## (101) face of alpha-cristobalite SiO2 carrying 4.9 hydroxyls per square nanometre as single silanols, N atom (in C6H16HfN2; bonded to 2 C and Hf; one of 2 alike) of the adsorbed product of the step O-H* + O-Hf(NEtMe)3* → (O)2Hf(NEtMe)2* + HNEtMe (earlier: Hf(NEtMe)4 binds at O-H and loses NEtMe as HNEtMe), surface coverage 0.61 nm⁻²
r2SCAN ΔSCF on r2SCAN+rVV10 geometries results
remark: not checked against measurements; the product may have lower forms
N 1s BE shift with respect to N attached to 2 C and one Hf in gas-phase tetrakis(ethylmethylamino)hafnium: 0.62 eV
initial-state contribution to the N 1s core-level shift relative to N bonded to 2 C and Hf in gas-phase Hf(NEtMe)4: 1.04 eV
final-state contribution to the N 1s core-level shift relative to N bonded to 2 C and Hf in gas-phase Hf(NEtMe)4: -0.42 eV

## H_fcc/Ru(0001) at θ_H = 1, N atom (in C11H24N3Zr, which has no bond to the surface; bonded to 2 C and Zr; one of 2 alike) of reacted ZrCp(NMe2)3 (turned into C11H24N3Zr (with H from the slab, with no bond to the surface)), surface coverage 0.99 nm⁻²
RPBE ΔSCF on r2SCAN+rVV10 geometries results
remark: not checked against measurements; other products may be lower; the hole is probably overscreened in this small cell; a charge-transfer final state, so the main line may lie higher
N 1s core-level shift with respect to N bound to 2 C and Zr in gaseous ZrCp(NMe2)3 after adding the adsorbate-free surface's work function: 1.53 eV

## alpha-Al2O3 (space group R-3c), N on O's site next to N on O's site, charge 0, atom: N with 1 N at 1.72 Å and 3 Al at 1.82 to 1.96 Å, part of the defect
HSE06 ΔSCF on r2SCAN geometries results
remark: such values missed their lab check
N 1s binding energy minus that of nitrogen substituting for oxygen in charge state -1: 2.78 eV

## alpha-GaN, point defect Sb_Ga, charge 0, atom: N with 3 Ga at 1.94 to 1.97 Å and 1 Sb at 2.09 Å, 2.1 Å from the defect
PBEsol ΔSCF on r2SCAN geometries results
remark: such values missed their lab check
N 1s BE shift vs. pristine crystal: 0.05 eV